Computed values

Co3CuAl3 (R3m), -1.5% uniaxial strain along [0001] / EAM (force field) (remark: doubtful: it relaxed to a cell whose proportions differ from the given one's by over 8%) / cell volume per atom: 13 Å3/atom
Pt5CuAl4 (P4/mmm) / DFT (r2SCAN) / cell volume per atom: 14 Å3/atom
YPd₅Se (P4/mmm, #123), +1.5% uniaxial strain along [001] / DFT (r2SCAN) / cell volume per atom: 17 Å3/atom
ZrNbSi₂Bi₂ (P4mm, #99), -1.2% uniaxial strain along [001] / mBEEF / cell volume per atom: 20 Å3/atom